First-principles data

Within DFT-r2SCAN, Ca2Cu2SiGe (space group P-6m2) (remark: doubtful: it relaxed to a cell whose proportions differ from the given one's by over 8%) is found to have a heat of formation of -0.4 eV/atom.

monoclinic Ag₄SiGeSe₆ (space group Cm) was studied in SevenNet-l3i5 (machine-learned potential), where its heat of formation equals -0.2 eV/atom.